Simulation summary

Calculations on RuTa4Te4 (P4/mcc) with DFT-r2SCAN (remark: the magnetic order is undecided) yield a largest atomic moment of 0.17 μB, a magnetisation of 0.00 T, a size of the spin polarisation at Fermi level of 0.00 % and a lead of parallel spins over the best other order of -1 meV per magnetic atom.

With r2SCAN+rVV10, we obtain for CsKZnBe2Te4 (C2/m) a mean surface energy of the equilibrium shape of 0.31 J/m², a share of the equilibrium shape on its main form of face of 30 %, a flatness of the equilibrium shape of 1.05, an elongation of the equilibrium shape of 1.1, a sphericity of the equilibrium shape of 0.94 and a formation energy of a 5 nm particle of -0.684 eV per atom.

Calculations on the (101) surface plane of Pt3Pb3Bi4 (P4/m) with DFT-r2SCAN yield a surface energy of 0.5 J/m2.

With r2SCAN+rVV10, we obtain for the (101) surface of LaGaN (Cmcm) a work function of 2.9 eV.